Computed values

* Bi6Te3S5 [Cm]: rev-vdW-DF2 (remark: doubtful: the cell and its end members may not have kept one structure) energy of mixing from Bi3Te4 and Bi3S4 in the R-3m structure 15.04 meV/atom
* Bi3TeS3 [Cm]: N12 (remark: doubtful: it includes the strain energy of another functional's geometry) energy of mixing from Bi3Te4 and Bi3S4 in the R-3m structure -4.595 meV/atom